Simulation summary

amorphous TiO2 with 4.1×10¹⁴ OH/cm², reaction SiMe3(NMe2) → SiC5H15N(H)* (in which the surface's O-H bond parts, with what it took from the surface in brackets; SiMe3(NMe2) = (dimethylamino)trimethylsilane), surface cell area 1.46 nm² by rev-vdW-DF2//r2SCAN+rVV10 (remark: not checked against measurements; one patch of a glass that a learned potential made) → reaction energy (from the separated reactants to the adsorbed products) -1.48 eV
otherwise clean Si(001)-2×1, with its top layer of Ge, reaction SiH3* → SiH2* + H* (decomposition of an adsorbed fragment; the group's H moves to a surface Ge atom that is three or more bonds from its site, and its Si atom bonds to a surface Ge atom that is two bonds from its site) at the two atoms of one dimer (Ge-SiH3 and Ge-H), 2.36 nm² cell by HSE06-D3(BJ)//r2SCAN+rVV10 (remark: not checked against measurements; a state with two lone dangling bonds may have a lower, spin-polarized form) → reaction energy 0.18 eV